Computed values

According to r2SCAN+U, ULiO<sub>3</sub> (R3c, no. 161) has a volume per atom of 13 Å^3/atom.